First-principles data

| Compound | Space group | Case | Functional | Remark | Result | measured |
|---|---|---|---|---|---|---|
| Mg₂ZrLi | P4/mmm | - | mBEEF | - | heat of formation 0.0 eV/atom | - |
| Ru₂CuAl₃ | Cmmm | - | PBEsol | - | calculated band gap E_g 0.0 eV | - |
| Zn₄SeTe₃ | I-42m | - | LDA | - | mean atomic volume 26 Å^3/atom | - |
| BaSr₂Pb₃Se₅S | P1 | - | PBEsol | - | heat of formation -1.3 eV/atom | - |
| ScCuSe2 | R-3m | - | PET-MAD-S 1.6 (machine-learned potential) | - | mean atomic volume 25 Å^3/atom | - |
| Sc₂SbTe | R3m | - | r2SCAN | - | resistivity–mean free path product in the basal plane 16.23 10⁻¹⁶ Ω m²; (ρλ)_c 45.29 10⁻¹⁶ Ω m²; total energy with respect to the R-3m structure 54.97 meV atom⁻¹ | - |
| wurtzite magnesium selenide | P6₃mc | ε_biax = -1.2% in the (10-10) plane | evGW0@PBEsol | - | calculated band gap E_g 4.3 eV | unstrained MgSe (zinc blende, F-43m): band gap 4.05 eV (300 K) |
| NbTa₂Mo | Fm-3m | - | HSE06 | - | density of states within about 0.2 eV of the Fermi energy 0.933 states/eV per atom; Fermi velocity averaged over the Fermi surface 6.908 10⁵ m/s | - |
| MgZrPtAg | F-43m | - | PBEsol | - | bulk modulus B_0 134 GPa | - |
| hafnium trisulfide | P2₁/m | - | r2SCAN+D3(BJ) | - | mean atomic volume 20 Å^3/atom | - |
| CaLaSe₂ | P4/mmm | - | MACE-MPA-0 (machine-learned potential) | - | G_H 33.98 GPa; VRH-averaged elastic modulus E 84.62 GPa; second-order elastic constant C11 98.52 GPa; second-order elastic constant C12 52.73 GPa; second-order elastic constant C13 17.35 GPa; second-order elastic constant C33 126.5 GPa | - |
| Ga₄Al₂P₅Sb | P3m1 | - | B3PW91 | - | calculated min. direct gap 0.917 eV | - |
| Fe₈Co₂SnGe | I4/mmm | - | r2SCAN | - | lowest optical phonon frequency at Γ (imaginary shown as negative) 98.50 cm⁻¹ | - |
| barium disulfide | Immm | ε_biax = +2.4% in the (010) plane | DD-PBE0 | - | calculated min. direct gap 2.913 eV | - |
| AlNb4 | C2/m | - | r2SCAN+SOC | - | calculated band gap E_g 0.0 eV | - |
| AsP₃ | R3 | - | LDA | - | calculated min. direct gap 1.058 eV | - |
| VCo3S4 | P-43m | - | PBEsol+DMFT | - | largest local d moment surviving at long times in the paramagnet 0.474 Bohr magnetons; maximum equal-time d-shell moment 1.782 Bohr magnetons; quasi-particle mass in units of the bare band mass 1.725 | - |
| Ta₃NbAu | Cm | - | MACE-MPA-0 (machine-learned potential) | - | bulk modulus B_0 182 GPa | - |
| Ti₂Zr₃S₄Se₆ | P3m1 | - | r2SCAN+rVV10 | - | second-order elastic constant C44 11.77 GPa; ν_H 0.221 | - |
| CdRu₂Al₃ | P4/mmm | - | OFR2 | - | density of states within about 0.2 eV of the Fermi energy 0.257 states/eV per atom | - |
| rhombohedral silver antimony telluride | - | - | PBEsol | - | Debye temperature Θ_D from the average sound velocity 189.8 K | - |
| zirconium trisulfide | P2₁/m | -1.5% strain applied along the [010] axis | GFN1-xTB (tight binding) | doubtful: it relaxed to a cell whose proportions differ from the given one's by over 8% | lowest optical phonon frequency at Γ (imaginary shown as negative) 78.44 cm⁻¹ | - |
| InGa3AsSb3 | R3m | -4.5% biaxial strain in the (0001) plane | PBEsol | without LO-TO splitting | highest Γ-point phonon frequency 252 cm⁻¹ | - |
| FeMn₄ | I4/m | - | SevenNet-0 (machine-learned potential) | not the ground state | second-order elastic constant C44 144.3 GPa; ν_H 0.366; speed of sound (longitudinal, polycrystalline) 6.415 km s⁻¹; S-wave velocity of the polycrystalline material 2.952 km s⁻¹; Debye temperature Θ_D from the average sound velocity 448.9 K | - |
| Mg₃RhGa₂ | Immm | +2% strain applied along the [100] axis | r2SCAN | - | calculated band gap E_g 0.0 eV | - |
| Ca₂Pt₃Au | R-3m | - | r2SCAN+rVV10 | - | heat of formation -0.9 eV/atom | - |
| Cs₂ZnO₂ | Ibam | - | PBEsol | - | calculated band gap E_g 2.1 eV | - |
| GaSiO₃ | P-31m | - | HSE06 | - | CBM effective mass 0.38 mₑ | - |
| KAg₂PSe₄ | I-42m | - | optPBE-vdW | without LO-TO splitting | highest Γ-point phonon frequency 374 cm⁻¹ | - |
| Cd3ZnS4 | I-42m | - | HSE06 | - | lowest optical phonon frequency at Γ (imaginary shown as negative) 63.08 cm⁻¹ | - |
| eta-Hf₃N₂ | - | - | HSE06 | without LO-TO splitting | highest Γ-point phonon frequency 531 cm⁻¹ | - |
| Sr₂PdPtBi₂ | Pc | - | HSE06 | - | heat of formation -0.9 eV/atom | - |